First-principles data

a-In–Ga–Zn–O with cation ratio In:Ga:Zn = 2:3:1, O atom (bonded to 1 In, 1 Ga and 1 Zn at 1.90 to 2.09 Å), pristine structure from quench run 6 by r2SCAN (remark: such values missed their lab check; a learned potential made the glass) → ¹⁷O C_Q 3.72 MHz, electric field gradient asymmetry parameter 0.09
clean TiN(100) slab, Cl atom (bonded to Si) of intact adsorbed SiH3Cl, surface concentration Γ = 0.86 nm⁻² by r²SCAN ΔSCF on r²SCAN+rVV10 geometries (remark: not checked against measurements; at best metastable, as a reacted form is lower) → Cl 2p3/2 BE shift, initial-state part (adsorbate-free surface WF added, reference: Cl bonded to Si in gas-phase SiH3Cl) -2.15 eV
reaction Co(tmeda)Cl2* → Co(CH3N(CH2)CH2CH2N(CH3)CH3)Cl2* + H* on Si-terminated CoSi2(111) precovered with 8.1 H per nm², 1.49 nm² cell, tmeda: tetramethylethylenediamine by harmonic transition-state theory on rev-vdW-DF2 (remark: this method missed its lab check on clean surfaces' barriers; the layer has a lower arrangement that the search missed; the barrier may be far too high, as the path may not begin at the reactant's lowest pose; may be too fast, as any rise to the separated fragments isn't counted) → base-10 logarithm of the reaction probability per incident gas molecule at 300 °C, if not blocked by the layer -4.1
reaction Rh(acac)(CO)2* + H* → Rh(CO)2* + Hacac* on Rh(100), Hacac: acetylacetone (enol), acac: acetylacetonate by r²SCAN+rVV10//rev-vdW-DF2 (remark: this method puts whole depositions too far uphill) → reaction energy relative to isolated adsorbed species, without coadsorbate interactions 0.25 eV
InP (F-43m) with B on 6.25% of the In sites (1.2×10²¹ cm⁻³), periodic array of neutral dopants, at the undoped r2SCAN+rVV10 lattice, no spin-orbit coupling by HSE06 on r²SCAN geometries (remark: not checked against measurements) → number of free charge carriers in the host bands per impurity atom 0.00, computed bandgap of the undoped material 1.389 eV, computed lowest unoccupied minus highest occupied band energy in the doped supercell over the k-point set 1.165 eV
monoclinic ZrO2, nitrogen substituting for oxygen next to lanthanum substituting for zirconium (N_O–La_Zr), defect charge 0, O site with CN = 4, C1 point symmetry by PBEsol at r²SCAN's lattice → N–O bond length at the defect 1.495 Å
Pd monomer on Au(111) by RPBE (remark: the same calculation in r2SCAN+rVV10 missed its lab check on barriers) → hopping barrier along the easiest diffusion direction 0.107 eV
amorphous In2O3, O atom (bonded to 4 In; 3.00 Å from the defect) at interstitial H (charge -1; as a hydroxyl; nearest metals In at 2.5 Å, In at 2.6 Å, In at 2.8 Å, In at 2.9 Å and In at 3.3 Å) by HSE06 on r²SCAN geometries (remark: such values missed their lab check; a learned potential made the glass; it may ionize in a larger cell; metals trap two of the electrons, and in HSE06 such forms are almost never as stable as charge +1) → ¹⁷O C_Q -2.41 MHz
unmodified RuO2 (110) surface, ordered monolayer of the phosphonic acid C18H39O3P (R-PO(OH)2 → RPO3H* + H*, R = octadecyl, H* on a surface anion), surface density 3.4 molecules per nm², 2 in each cell by rev-vdW-DF2 (remark: r2SCAN+rVV10's magnetism here may be an artefact; a proton has passed between the heads, so the equation gives their average form; without spin, though the layer may be magnetic) → number of tail bonds in the gauche conformation 0 per cell, number of adsorbate–surface bonds averaged over the molecules 1.5 per molecule, mean molecule–substrate oxygen–ruthenium bond distance 2.05 Å
bare (111)-oriented palladium surface, ordered monolayer of the carboxylic acid C19H38O2 (R-COOH → RCOO* + ½ H2, R = octadecyl), surface density 3.81 molecules per nm², 1 in each cell by rev-vdW-DF2 (remark: not checked against measurements; r2SCAN+rVV10's magnetism here may be an artefact) → per-molecule reaction energy ΔEr (from the uncoated surface and gaseous reactant, ΔEr < 0 favorable) -1.78 eV, monolayer formation energy per unit area from the uncoated surface and the gas (negative if favourable) -6.8 eV/nm², work function of the unfunctionalized surface 5.59 eV
a-In–Ga–Zn–O with cation ratio In:Ga:Zn = 3:1:1, In atom (bonded to 5 O; 2.93 Å from the defect) at an O vacancy (charge +2; the missing O was bonded to 3 In and 1 Zn; nearest metals In at 2.5 Å, In at 2.6 Å, Zn at 2.7 Å, In at 2.9 Å and In at 3.4 Å) by HSE06 on r²SCAN geometries (remark: such values missed their lab check, which had only other elements; a learned potential made the glass) → QCC C_Q for In-115 395 MHz
gas-phase reaction Pt(CH3)2(cod) + SiHCl3 → Pt(SiCl3)(CH3)(cod) + CH4, cod: 1,5-cyclooctadiene by ωB97X-D3(BJ) → entropy change at 298 K and 1 bar from the separated reactants to the singlet activated complex of step 2 of 2 -189.2 J/(mol K), zero-point part of the activation enthalpy with respect to the separated reactants in step 2 of the 2-step singlet mechanism 5.4 kJ mol⁻¹